DFT results

[r2SCAN meta-GGA] SrZnOTe [P63mc]: theoretical band gap = 2.36 eV